Computed values

V5Mo4Al (P4/mmm) | r²SCAN | enthalpy of formation -0.2 eV per atom
CoRhP (No. 62) | r²SCAN | enthalpy of formation -0.6 eV per atom
Y4SiS3 (No. 139) | r²SCAN | enthalpy of formation -2.0 eV per atom
C32H22Cd2N6O14 (P-1) | r²SCAN+rVV10 | enthalpy of formation -0.3 eV per atom
HgMnSe2 (No. 166) | r²SCAN+rVV10 | enthalpy of formation -0.5 eV per atom
CeY2S5 (No. 63) | r²SCAN+rVV10 | enthalpy of formation -2.2 eV per atom
Lu2MgFeO6 (No. 2) | r²SCAN+U | enthalpy of formation -2.9 eV per atom
Cu3Ag (I4/mmm) | r²SCAN | enthalpy of formation 0.1 eV per atom
Ba6Pd2Ag (No. 162) | r²SCAN | enthalpy of formation -0.3 eV per atom
K3GaSe3 (C2/m) | r²SCAN+rVV10 | enthalpy of formation -1.3 eV per atom
W12SiB6 (No. 204) | r²SCAN | enthalpy of formation -0.2 eV per atom
CuCoBr4 (No. 82) | r²SCAN+U+rVV10 | enthalpy of formation -0.5 eV per atom
C4H4BrKN2O3 (No. 14) | r²SCAN+rVV10 | enthalpy of formation -0.8 eV per atom
BaNi4In6 (No. 121) | r²SCAN | enthalpy of formation -0.3 eV per atom
Mn2Te2Se (No. 166) | r²SCAN+rVV10 | enthalpy of formation -0.6 eV per atom
PuAgGa (No. 187) | r²SCAN | enthalpy of formation -0.4 eV per atom
SrTe2 (No. 15) | r²SCAN+rVV10 | enthalpy of formation -1.3 eV per atom
SrCa2Pd (No. 63) | r²SCAN | enthalpy of formation -0.4 eV per atom
MgHgZn2Se4 (I-42m) | r²SCAN+rVV10 | enthalpy of formation -0.8 eV per atom
YCu4Ga6 (No. 187) | r²SCAN | enthalpy of formation -0.2 eV per atom
Eu2ScSbO6 (No. 225) | r²SCAN | enthalpy of formation -2.9 eV per atom
CaIr2Ga2 (I4/mmm) | r²SCAN | enthalpy of formation -0.6 eV per atom
Mg2HfZr3N6 (No. 12) | r²SCAN | enthalpy of formation -1.7 eV per atom
C16H14ClNO3S (No. 1) | r²SCAN+rVV10 | enthalpy of formation -0.1 eV per atom
VW4Mo3 (No. 71) | r²SCAN | enthalpy of formation -0.1 eV per atom
LaInO3 (No. 74) | r²SCAN | enthalpy of formation -2.8 eV per atom
Sr3AuGe3 (C2/m) | r²SCAN | enthalpy of formation -0.7 eV per atom
Rb2YNpSe4 (No. 10) | r²SCAN+rVV10 | enthalpy of formation -1.9 eV per atom
CoRhSi (P4/nmm) | r²SCAN | enthalpy of formation -0.5 eV per atom
LaRuGe3 (No. 107) | r²SCAN | enthalpy of formation -0.7 eV per atom
Li5Hg3 (No. 65) | r²SCAN | enthalpy of formation -0.3 eV per atom
Sc4ZnS2 (No. 63) | r²SCAN | enthalpy of formation -1.3 eV per atom